Simulation summary

Compound  Case  Theory  Remark  Result
(101) surface of α-cristobalite SiO2 with 4.9 Q³ silanols/nm²  band of the O-H stretch of hydrogen-bonded OH bonded to Hf and Si (one mode per cell) at the reacting site after the step Ge-O-H* + HfCl4 → Ge-O-HfCl3* + HCl (earlier: GeCl4 binds at O-H and loses Cl as HCl, then H2O replaces the grafted group's Cl with OH, releasing HCl (three times)), supercell cross-section 1.6 nm²  rev-vdW-DF2  not checked against measurements; the product may have lower forms  IR intensity per cell with the field normal to the surface 1.2 km/mol
otherwise H-saturated Si(110) surface  band of the twist of GeH2 bonded to Ge and Si (one mode per cell) at the reacting site after the step Ge2H6(g) → Ge2H5* + H* (at two bonded surface atoms (bare Si and bare Si)), supercell cross-section 1.3 nm²  PBEsol  not checked against measurements; the product may have lower forms; rough, from few k-points  per-cell infrared absorption intensity summed over x and y in the surface plane 17 km/mol
amorphous InGaZnO4 with 6.9 OH/nm²  band of the bend of OH bonded to Ga and In (the higher in wavenumber of 2 such; one mode per cell) at the reacting site before the step O-GaMe2* + H2O → O-GaMe(OH)* + CH4 (earlier: GaMe3 binds at O-H and loses Me as CH4), supercell cross-section 1.2 nm²  PBEsol  not checked against measurements; one small patch, and a learned potential made the glass; noisy force constants  IR intensity per cell with the field normal to the surface 7.6 km/mol
clean Ru(0001) surface  band of the antisymmetric C-H stretch of CH3 bonded to three Ru (2 modes per cell) at the reacting site before the step Me* → CH2* + H* (earlier: Me is adsorbed alone), supercell cross-section 1.0 nm²  rev-vdW-DF2  not checked against measurements  IR intensity per cell with the field normal to the surface 0.0 km/mol
β-Si3N4(0001) with NH2 and NH coverages of 6.0 and 6.0 nm⁻²  band of the Si-N stretch of NH2 bonded to Hf and Si (one mode per cell) at the reacting site before the step N-Hf(NH2)(NEtMe)2* + NH3 → N-Hf(NH2)2(NEtMe)* + HNEtMe (earlier: Hf(NEtMe)4 binds at N-H and loses NEtMe as HNEtMe, then NH3 replaces the grafted group's NEtMe with NH2, releasing HNEtMe), supercell cross-section 1.5 nm²  rev-vdW-DF2  not checked against measurements  IR intensity per cell with the field normal to the surface 28 km/mol
HfO2(-111) (monoclinic, hydroxylated, terminal OH 2.3/nm², bridging OH 2.3/nm²)  band of the bend of OH bonded to two Hf (mixed with the skeletal bend at Mo bonded to five F and two O; symmetric Mo-F stretch of F bonded to Hf and Mo; the lower in wavenumber of 2 such; one mode per cell) at the reacting site before the step O-MoF5* + H2O → O-MoF4(OH)* + HF (earlier: MoF6 binds at O-H and loses F as HF), supercell cross-section 1.3 nm²  r2SCAN+rVV10  not checked against measurements; other bonds also changed, which the equation doesn't show; less sure, as it couples to atoms that were held  IR intensity per cell with the field normal to the surface 1.0 km/mol